Mn3Fe3GaBi (P-6m2) by AM05 → magnetic moment 1.5 μB per atom
Fe5CuSe6 (P-3m1), ε_[11-20] = -3%, uniaxial by DFT-PBEsol (remark: doubtful) → magnetic moment 0.6 μB per atom
VAlAs2I2 (Cm) by DFT (LDA) → magnetic moment 0.0 μB per atom
ZnMn5Ir2 (Amm2) by DFT-PBE (remark: doubtful) → magnetic moment 0.7 μB per atom
CrZrHfN3 (P3m1), ε_[1-100] = +1.5%, uniaxial by WC → magnetic moment 0.0 μB per atom
CoIr (R-3m), -2.4% biaxial strain parallel to (11-20) by SCAN → magnetic moment 0.0 μB per atom
Fe2ZnSr3O6 (P4/mmm) by DFT-PBE → magnetic moment 0.5 μB per atom
NiYO3 (R-3c), same cell size and shape as LaNiO3 by revPBE → magnetic moment 0.2 μB per atom
SnIn2CuO6 (P-6m2), under 20 GPa pressure by r2SCAN+rVV10 → magnetic moment 0.1 μB per atom
ScMn5Sn2C2 (I4/mmm), +1.5% biaxial strain in the (110) plane by PW91 → magnetic moment 1.6 μB per atom
Pd3Co3Fe2 (P4mm) by DFT-PBEsol → magnetic moment 1.5 μB per atom
La2NiO4 (I4/mmm) by DFT-PBEsol → magnetic moment 0.1 μB per atom